- InGaZnO4 (amorphous, low density, 5.24 g/cm³), Zn atom (bonded to 4 O; 3.16 Å from the defect) at an O vacancy holding one H (charge -1; as H on metal; the missing O was bonded to 1 In, 1 Ga and 1 Zn; nearest metals In at 1.5 Å, Ga at 1.7 Å, Zn at 1.9 Å, Zn at 3.4 Å and Zn at 3.4 Å): LAK on r²SCAN geometries (remark: such values missed their lab check; a learned potential made the glass; metals trap two of the electrons, and in HSE06 such forms are almost never as stable as charge +1) ⁶⁷Zn quadrupole coupling constant (C_Q) -16.9 MHz
- amorphous InGaZnO_x (In/Ga/Zn molar ratio 1/3/6), Zn atom (bonded to 4 O and 1 H; to 4 O without the defect; 1.96 Å from the defect) at interstitial H (charge -1; as H on metal; nearest metals Ga at 1.6 Å, Zn at 2.0 Å, Zn at 2.1 Å, Zn at 3.2 Å and Zn at 3.3 Å): HSE06 on r²SCAN geometries (remark: such values missed their lab check; a learned potential made the glass; usually not the lowest form at this charge) ⁶⁷Zn quadrupole coupling constant (C_Q) 21.3 MHz
- amorphous InGaZnO_x (In/Ga/Zn molar ratio 5/1/6), Zn atom (bonded to 4 O; 3.77 Å from the defect) at interstitial H (charge -1; as H on metal; nearest metals Zn at 1.7 Å, Zn at 1.8 Å, Zn at 2.7 Å, Zn at 3.1 Å and Zn at 3.2 Å): r2SCAN meta-GGA (remark: such values missed their lab check; a learned potential made the glass; usually not the lowest form at this charge) ⁶⁷Zn quadrupole coupling constant (C_Q) 29.6 MHz, asymmetry parameter η of the electric field gradient tensor 0.57
- amorphous GaZnO_x (Ga/Zn = 1/1), Zn atom (bonded to 4 O at 1.94 to 2.18 Å), defect-free, quenched sample 2: HSE06 on r²SCAN geometries (remark: such values missed their lab check; a learned potential made the glass) ⁶⁷Zn quadrupole coupling constant (C_Q) 25.7 MHz
- amorphous In-Zn oxide (In:Zn = 1:5), Zn atom (bonded to 4 O at 1.94 to 1.98 Å) (the higher in coupling of 2 such), defect-free, quenched sample 1: r²SCAN with semicore states (remark: such values missed their lab check; a learned potential made the glass) ⁶⁷Zn quadrupole coupling constant (C_Q) 12.0 MHz
- amorphous InGaZnO_x (In/Ga/Zn molar ratio 4/2/3), Zn atom (bonded to 4 O; 2.01 Å from the defect) at an O vacancy holding one H (charge +1; as H on metal; the missing O was bonded to 1 In, 1 Ga and 1 Zn; nearest metals Ga at 2.0 Å, Zn at 2.0 Å, In at 2.2 Å, In at 3.2 Å and In at 3.3 Å): r2SCAN meta-GGA (remark: such values missed their lab check; a learned potential made the glass; includes a lasting rearrangement of the glass) ⁶⁷Zn quadrupole coupling constant (C_Q) 36.0 MHz, asymmetry parameter η of the electric field gradient tensor 0.40
- amorphous GaZnO_x (Ga/Zn = 1/2), Zn atom (bonded to 4 O; 2.49 Å from the defect) at interstitial H (charge -1; as a hydroxyl; nearest metals Zn at 2.5 Å, Zn at 2.7 Å, Zn at 2.8 Å, Ga at 2.9 Å and Ga at 3.0 Å): LAK on r²SCAN geometries (remark: such values missed their lab check; a learned potential made the glass; it may ionize in a larger cell; metals trap two of the electrons, and in HSE06 such forms are almost never as stable as charge +1) ⁶⁷Zn quadrupole coupling constant (C_Q) 13.3 MHz
- amorphous InZnO_x (In/Zn = 2/1), Zn atom (bonded to 4 O; 3.71 Å from the defect) at an O vacancy holding one H (charge +1; as H on metal; the missing O was bonded to 4 In; nearest metals In at 2.1 Å, In at 2.2 Å, In at 2.6 Å, In at 3.0 Å and In at 3.5 Å): r2SCAN meta-GGA (remark: such values missed their lab check; a learned potential made the glass) ⁶⁷Zn quadrupole coupling constant (C_Q) -17.9 MHz, asymmetry parameter η of the electric field gradient tensor 0.81
- amorphous GaZnO_x (Ga/Zn = 1/5), Zn atom (bonded to 4 O; 3.33 Å from the defect) at interstitial H (charge -1; as H on metal; nearest metals Zn at 1.7 Å, Zn at 1.8 Å, Zn at 2.6 Å, Zn at 3.3 Å and Zn at 3.3 Å): r2SCAN meta-GGA (remark: such values missed their lab check; a learned potential made the glass; usually not the lowest form at this charge) ⁶⁷Zn quadrupole coupling constant (C_Q) -19.3 MHz, asymmetry parameter η of the electric field gradient tensor 0.45
- amorphous InGaZnO_x (In/Ga/Zn molar ratio 2/1/2), Zn atom (bonded to 4 O; 3.15 Å from the defect) at interstitial H (charge +1; as a hydroxyl; nearest metals Zn at 2.4 Å, In at 2.5 Å, Ga at 2.5 Å, Ga at 2.5 Å and Zn at 2.6 Å): r2SCAN meta-GGA (remark: such values missed their lab check; a learned potential made the glass) ⁶⁷Zn quadrupole coupling constant (C_Q) 32.8 MHz, asymmetry parameter η of the electric field gradient tensor 0.46
- amorphous In-Zn oxide (In:Zn = 1:3), Zn atom (bonded to 4 O; 3.82 Å from the defect) at an O vacancy (charge 0; the missing O was bonded to 1 In and 3 Zn; nearest metals Zn at 1.6 Å, Zn at 1.8 Å, In at 1.9 Å, Zn at 3.1 Å and Zn at 3.2 Å): r2SCAN meta-GGA (remark: such values missed their lab check; a learned potential made the glass; it may ionize in a larger cell) ⁶⁷Zn quadrupole coupling constant (C_Q) -16.9 MHz, asymmetry parameter η of the electric field gradient tensor 0.83
- amorphous InGaZnO_x (In/Ga/Zn molar ratio 1/3/2), Zn atom (bonded to 4 O at 1.89 to 2.14 Å), defect-free, quenched sample 4: r2SCAN meta-GGA (remark: such values missed their lab check; a learned potential made the glass) ⁶⁷Zn quadrupole coupling constant (C_Q) -32.3 MHz, asymmetry parameter η of the electric field gradient tensor 0.50